Simulation summary

zinc blende Si0.5Ge0.5, (110) surface, 5.9 Å slab, dangling bonds saturated with H / DFT-PBEsol / CBM depth below vacuum 3.23 eV
Ge2PBr (Pmn21, no. 31), freestanding sheet, 1-layer / rev-vdW-DF2 / average nearest-neighbour interatomic distance 2.497 Å / thickness t measured between outermost atomic centres 8.608 Å / cell length a 3.759 Å / b-axis length 4.504 Å
Rb2PtC2 (P-3m1), (11-20) surface, 11.0 Å film / DFT-PBEsol / CBM depth below vacuum 1.25 eV
Sb3GaSeS3Te2 (Cm) / PBEsol+D3(BJ) / hole effective mass mh* harmonically averaged over directions 0.493 m_0
SnSb2S2Te2 (R3m, no. 160), freestanding sheet, thickness of 2 layers / DFT-HSE06 (remark: doubtful: the step to a band edge, which was taken from another method's bands, may not hold here) / theoretical VBM–CBM gap 0.25 eV
MgCdZn4O6 (Pmm2, no. 25), neutral missing O atom (next to 1 Cd and 3 Zn), 24-atom simulation cell, with respect to the elemental phases / DFT-PBEsol / energy of formation 3.33 eV
Hf3SeS4Te, freestanding sheet / DFT (LDA) (remark: doubtful) / CBM depth below vacuum 5.20 eV
W5Re2 (C2/m, no. 12), (110) surface, 8.6 Å thick / DFT-PBEsol / DOS near EF (about ±0.2 eV) 0.894 states/eV per atom
hcp Cu (P63/mmc, no. 194), (0001) surface, 10.6 Å thick / rSCAN / DOS near EF (about ±0.2 eV) 0.332 states/eV per atom
HfTiZr2O8 (C222) / vdW-DF2 / V/N 14.4 Å³/atom
VNiSi (F-43m), (110) surface, 5.7 Å film / DFT-PBEsol (remark: doubtful) / DOS near EF (about ±0.2 eV) 0.570 states/eV per atom / DOS spin polarization near EF -10.30 %
VNbO4 (P21/c, no. 14), (010) surface, 9.4 Å thick / DFT-PBEsol / net magnetic moment μ 0.33 Bohr magnetons per atom